Calculated properties

Crystal & Space group & System & Theory & Result & experimental value \\
\hline
Al4CO4 & Cmc21 & +4.5% shear strain between [010] and [100] & HSE06 hybrid DFT & calculated smallest direct gap 5.256 eV; median energy of the optical transitions 10.88 eV; energy relative to the unstrained cell 5.387 meV/atom; shear stress 3.009 GPa & - \\
B4PAsSb2 & Amm2 & at 1 GPa & B3PW91 & calculated smallest direct gap 1.802 eV & - \\
thortveitite-type In2Ge2O7 & C2/m & +3% shear strain between [001] and [010] & DFT (PBEsol) & calculated smallest direct gap 1.975 eV & unstrained In2Ge2O7 (C2/m): band gap 4.43 eV \\
chalcopyrite AgGaS$_{2}$ & No. 122 & +1.6% biaxial strain in the (110) plane, other dimensions held & HSE06 hybrid DFT & calculated smallest direct gap 2.182 eV; hole mass (harmonic mean over directions) 0.573 m_e; mean in-plane stress, positive in tension 2.189 GPa & unstrained AgGaS2 (I-42d): band gap 2.7 eV \\
RbLiWO4 & P63 & on the lattice of RbLiCrO4 & HSE06 hybrid DFT & calculated smallest direct gap 6.496 eV; shear modulus (Hill average) 6.00 GPa; Young's modulus (Hill average) 17.21 GPa; elastic constant C11 51.62 GPa; elastic constant C12 39.41 GPa; elastic constant C13 34.18 GPa & - \\
HfZr$_{2}$O$_{6}$ & No. 164 & - & LAK & calculated smallest direct gap 4.365 eV & - \\
Be$_{3}$Zn$_{4}$S$_{5}$Se$_{2}$ & No. 160 & - & HSE06 hybrid DFT & calculated smallest direct gap 3.799 eV & - \\
SnIBr$_{2}$ & No. 12 & -2% biaxial strain in the (001) plane & evGW0@r2SCAN & calculated smallest direct gap 4.561 eV & - \\
Cu₂HgSnTe₄ & I4̄2m & uniaxial [001] strain of -1.2% & HSE06 hybrid DFT & calculated smallest direct gap 0.378 eV & - \\
SrTaNO$_{2}$ & No. 46 & - & HSE06 hybrid DFT & calculated smallest direct gap 1.801 eV & SrTaNO2 (I4/mcm): optical gap 2.1 eV (powder, diffuse reflectance onset) \\
Y$_{3}$AlO$_{6}$ & No. 146 & at 9 GPa & HSE06@PBE & calculated smallest direct gap 6.508 eV & - \\
B2S2O9 & C2 & - & HSE06+D3 & calculated smallest direct gap 9.539 eV; hole mass (harmonic mean over directions) 2.658 m_e & - \\